Computed values

crystal  space group  theory  remark  result  experiment
GeTiO4  Cc, #9  GGA-PBEsol  without LO-TO splitting  highest zone-center phonon frequency 1003 cm⁻¹  -
chalcopyrite CdSiP2  -  LDA+SOC  -  computed smallest direct gap 1.238 eV  smallest direct gap = 2.65 eV (298 K)
AlO  I4/mmm, #139  r²SCAN  -  volume 12.8 Å³ per atom  -
TaFeAuAl  F-43m  DFT-LDA  not the ground state; without LO-TO splitting  highest zone-center phonon frequency 257 cm⁻¹  -